DFT results

harmonic transition-state theory on r²SCAN+rVV10//rev-vdW-DF2 gives the loss of one H atom from adsorbed CH3CH2CH2CH3 to the Ru(0001) surface, leaving CH3CH2CH2CH2* and H* (remark: the same calculation in rev-vdW-DF2 missed its lab check on barriers) a log10(k1/s⁻¹), forward step, T = 200 °C of 7.1, a log10(k1/s⁻¹), forward step, T = 300 °C of 8.0, a log10(k1/s⁻¹), forward step, T = 400 °C of 8.7, a base-10 logarithm of the per-site reverse rate constant in s⁻¹ at 300 °C and unit coverages of 4.7 and a log10 of the reactive sticking coefficient at 300 °C of -1.6. ωB97M-V//ωB97X-D3(BJ) predicts that the gas-phase dissociative ionization e⁻ + GaMe(SMe) → Ga(SMe) + CH3⁺ + 2 e⁻ (remark: not checked against measurements) has a thermodynamic threshold (T = 0 K) of 10.89 eV. ωB97M-V//r²SCAN+rVV10 predicts that EtOH adsorbed on AlN(0001), with NH2 on three in four of the top Al atoms and NH3 on the rest (coverage 1.00 per nm², intact) (remark: not checked against measurements; the slab has an unscreened polarization field) has a binding energy to the surface (negative if bound) of -0.46 eV. RPBE//r²SCAN+rVV10 gives the reaction HCl(g) → HCl(surface, split or whole) on initially clean anatase TiO2(101) after adsorption of 1.7 HCl/nm² (1.16 nm² supercell) (remark: not checked against measurements) a mean reaction energy between zero coverage and this coverage of -0.45 eV and a mean energy of reaction for raising the coverage from 0.9 per nm² to this value of -0.47 eV.